Crystal; Space group; Case; Functional; Ta-site substitutional solution enthalpy of Nb [eV]; Ta-site substitutional solution enthalpy of Nb at solute saturation [eV]; ΔV per Nb-for-Ta substitution [Å³]
cubic tantalum; Im-3m; dilute Nb solute; r2SCAN; -0.01; 0.01; 0.0